Formula & Symmetry & Functional & Formation energy from the elements [eV per atom] \\
\hline
monoclinic ZrSn$_{2}$Br$_{8}$ & C2/m & r2SCAN+rVV10 & -1.13 \\
orthorhombic Cu$_{9}$Ta$_{16}$O$_{48}$ & Fmmm & r2SCAN+U & -2.63 \\
orthorhombic Ba$_{2}$BeAs$_{2}$ & Ibam & r2SCAN+rVV10 & -1.11 \\
monoclinic Rb$_{3}$ErSc$_{2}$Se$_{6}$ & C2/m & r2SCAN+rVV10 & -1.92 \\